Simulation summary

crystal; space group; theory; permittivity at 633 nm (ε1); permittivity at 633 nm (ε2)
YNb2Co2; I4/mmm; r²SCAN; 9.7; 21
Au3 Ga4 La2 Sn1; P-4m2, tetragonal; r²SCAN; -2.0; 23
Au11 Ba1 Ge1; C2/m, monoclinic; r²SCAN; -11; 15
C2 Nb1 Zr1; P4/mmm, tetragonal; r²SCAN; 5.3; 7.5
Cu9 Ga2 Sc1; R-3m, rhombohedral; r²SCAN; -13; 19
Co2 Ta1 Ti3; P4/mmm, tetragonal; r²SCAN; 3.3; 22
As1 Au1 La1; P3m1, trigonal; r²SCAN; 11; 20
Au1 Ba2 Ir1; P2₁/m, monoclinic; r²SCAN; 3.6; 12
MgNbRhZn; F-43m; r²SCAN; -6.0; 36
MgTa5Ir6; Immm; r²SCAN; 12; 32
Ir1 Ti1; Amm2, orthorhombic; r²SCAN; 7.6; 26
Al1 Cu2 Sr2; C2/c, monoclinic; r²SCAN; -8.9; 14
Ba2Pt3AuGa4; P-4m2; r²SCAN; -11; 15
Co2 Ga2 Zn1; P4/mbm, tetragonal; r²SCAN; 9.7; 23
In5 Ru6 Ta1; Cmmm, orthorhombic; r²SCAN; 10; 17
Ba2 Ge1 Ir1 Pt1; P4/nmm, tetragonal; r²SCAN; 6.9; 9.6